Q: What does TM give for NaAgSe [Cmme] (remark: doubtful: it relaxed to a cell whose proportions differ from the given one's by over 8%)?
A: The electron effective mass is 0.37 m_e.

Task: estimate the r2SCAN result for B4PAsSb2 [Pmm2].
Answer: electron effective mass 0.33 m_e

Task: estimate the r2SCAN result for Li2SrGeSe2S2 [Fmm2].
Answer: electron effective mass 0.42 m_e

Q: What does PBEsol give for CaTa2O6 [C2/m]?
A: The electron effective mass is 1.18 m_e.